Computed values

Calculations on BaSrSiS4 [P2_1/m] with r2SCAN+rVV10 yield an electrons per atom (filled shells, Ba 5p) of 6.0, a band centre from the valence band top (filled shells, Ba 5p) of -12.01 eV, an electrons per atom (filled shells, Si 3p) of 2.3, an electrons per atom (filled shells, S 3p) of 5.1 and a band centre from the valence band top (filled shells, S 3p) of -1.76 eV.

Calculations on Tm2Cu2O5 [Pna21] with r2SCAN+U yield a mean Bader charge (Tm) of 2.21 e, a mean Bader charge (Cu) of 1.12 e and a mean Bader charge (O) of -1.33 e.

Calculations on zinc palladium scandium oxide (ZnPdScO4) [C2/c] with DFT (r2SCAN) yield a hole mass (normal to the ab plane) of 1.6 m_e, a hole mass (along b) of 6.0 m_e and a hole mass (along a) of 10 m_e.

With r2SCAN+rVV10 shifted to the HSE06 gap, we obtain for C16H21ClNRu [P-1] a computed onset above band gap of 0.03 eV, an onset of direct absorption at 10 per μm of 2.74 eV and an efficiency of an ideal solar cell 0.5 μm thick by direct absorption of 7.0 %.

With r2SCAN+U, we obtain for strontium manganese vanadium oxide (SrMn2V2O8) [I4_1cd] a magnetic moment of 0.00 μB per atom.

With DFT (r2SCAN), we obtain for Y2Mo2Ge2C [C2/m] a unscreened plasma energy of free electrons of 2.73 eV, a least unscreened plasma energy over polarisations of 2.40 eV, a lowest plasmon of 17.29 eV, a sunlight absorbed by an opaque piece of 49 %, a daylight through a 10 nm film of 23 % and a width of hyperbolic range of 0.00 eV.

Calculations on RhPdBi [P4/nmm] with hybrid DFT (HSE06) yield a computed band gap of 0.00 eV.

With DFT (r2SCAN), we obtain for KLi6RhO6 [R-3m] a states at the Fermi level per eV per atom of its element (Rh 4d) of 1.39 and a states at the Fermi level per eV per atom of its element (O 2p) of 0.20.

With r2SCAN+U, we obtain for LiV2O2F3 [Cc] an electron density of states mass of 9.2 m_e, an effective density of conduction states at 300 K of 7e+20 per cm³, a distance to the next conduction band of its spin of 0.10 eV, a hole mass of 12 m_e, a hole density of states mass of 24 m_e and an effective density of valence states at 300 K of 2.9e+21 per cm³.

With hybrid DFT (HSE06), we obtain for sodium lithium lutetium fluoride (NaLiLu2F8) [Cmcm] a computed band gap of 9.54 eV.

With DFT (r2SCAN), we obtain for intermetallic MgPt6Al5 [C2/m] an elastic constant (C44) of 76.4 GPa, an elastic constant (C55) of 67.5 GPa, an elastic constant (C66) of 84.3 GPa, an elastic constant (C15) of -20.9 GPa, an elastic constant (C25) of 28.0 GPa and an elastic constant (C35) of -29.7 GPa.

With DFT (r2SCAN), we obtain for platinum germanide (Pt7Ge) [Fm-3m] a mean Bader basin volume (Pt) of 15.7 Å³ and a mean Bader basin volume (Ge) of 12.0 Å³.